Calculated properties

compound; method; remark; result
InxGa1−xP (x = 0.4375)/AlAs1−xPx (x = 0.1875) grown on In0.4375Ga0.5625P(001); HSE06 + SOC; -; "conduction band step from In0.4375Ga0.5625P to AlAs0.8125P0.1875 -0.166 eV; valence band step from AlAs0.8125P0.1875 to In0.4375Ga0.5625P 0.158 eV; calculated band gap of In0.4375Ga0.5625P 1.994 eV; calculated band gap of AlAs0.8125P0.1875 1.986 eV"
Si(110) with a TiSi overlayer, with segregated Cl; r2SCAN; -; interfacial energy σ 1.11 J/m^2
Cd(0001) coating on baddeleyite-structured HfO2(−111); r²SCAN+rVV10 with HSE06 band edges; -; Schottky barrier Φ_n 1.42 eV
Fd-3m La2Zr2O7(110) on Fm-3m Mg2Si(110); r²SCAN+rVV10 with HSE06 band edges; -; "valence band step from Mg2Si to La2Zr2O7 -3.60 eV; conduction band step from Mg2Si to La2Zr2O7 1.41 eV"
tetragonal MoSi2(101)/orthorhombic LaYO3(001); r²SCAN+rVV10; -; "shortest nearest-neighbor distance across the interface 1.71 Å; potential step due to the interface dipole 3.34 eV"
GaAs1−xSbx (x = 0.1875)/AlAs grown on Al0.875Ga0.125As(001); HSE06 + SOC; -; "conduction band step from GaAs0.8125Sb0.1875 to AlAs 0.113 eV; valence band step from AlAs to GaAs0.8125Sb0.1875 0.897 eV; calculated band gap of GaAs0.8125Sb0.1875 0.982 eV; calculated band gap of AlAs 1.991 eV"
SiGe(110) with a Nb2Se overlayer; r²SCAN with HSE06 band edges; this method failed its lab check; "Schottky barrier Φ_n 0.41 eV; Schottky barrier Φ_p 0.62 eV"
I-42m Cu2ZnGeS4(001) on P42/nmc HfO2(001); r²SCAN+rVV10 with HSE06 band edges; -; "valence band step from HfO2 to Cu2ZnGeS4 3.65 eV; conduction band step from HfO2 to Cu2ZnGeS4 -1.00 eV"